{"compound": "amorphous HfO2 surface at a coverage of 6.7 F atoms per nm²", "system": "surface Hf atom (bonded to 5 F and O, and to O of the adsorbate; 1.8 Å below the adsorbate-free surface's top heavy atom) beside intact adsorbed H2O2, at a coverage of 0.84/nm²", "method": "PBEsol ΔSCF on r²SCAN+rVV10 geometries", "remark": "its lab check passed, but had no case like this; one small patch, and a learned potential made the glass; the surface is metastable, as it has a lower form; its calibration, in a metal, may not carry over; a bond of the surface opens; less sure for a transition metal in a compound", "Hf 4f7/2 binding energy (referenced to the vacuum level of the adsorbate-free surface, calibrated to one measured line) [eV]": 22.89}